Simulation summary

crystal	symmetry	functional	result
Au4In3Sb	Cm	PBEsol	mean distance from Sb to its 6 nearest neighbours 2.869 Å; mean distance from In to its 6 nearest neighbours 2.858 Å
Sb4SeTe5	P2/m	r2SCAN+D3(BJ)	mean distance from Sb to its 6 nearest neighbours 3.037 Å
Y6P2SbAs3	Cm	r²SCAN	mean distance from Sb to its 6 nearest neighbours 3.022 Å; mean distance from As to its 6 nearest neighbours 2.922 Å